When a SrRh2Zn2(100) slab [I4/mmm, tetragonal] (d_slab = 8.5 Å) is calculated with MACE-MPA-0 (machine-learned potential), the specific surface energy is 0.94 J m-2. We ran PBEsol on the (110) surface of Hf5Zn [P4/mmm] (8.9 Å film) and found that its specific surface energy is 1.83 J m-2. When a B19 MoRh(001) slab (d_slab = 19.1 Å) is calculated with PBEsol, the specific surface energy is 2.49 J m-2. When the (110) surface of ScHfAu4 [P4/mmm] (9.9 Å film) is calculated with r2SCAN, the specific surface energy is 1.30 J m-2. We ran PET-MAD-S 1.6 (machine-learned potential) on a ZnSiO3 ilmenite(11-20) slab (d_slab = 7.1 Å) and found that its specific surface energy is 1.29 J m-2. When an ordered Mg0.2Cd0.4Hg0.4Te(010) slab [Imm2, orthorhombic] (d_slab = 6.9 Å) is calculated with HSE06, the specific surface energy is 0.23 J m-2. We ran r2SCAN on the (010) surface of FeF2 [Pbcn] (11.5 Å film) (remark: not the ground state; doubtful: the run may have ended in a false, metastable or unconverged electronic or spin state) and found that its specific surface energy is 0.62 J m-2. We ran EAM (force field) on the (100) surface of Fe2Pd6Cu [Fmmm] (7.8 Å film) and found that its specific surface energy is 1.68 J m-2.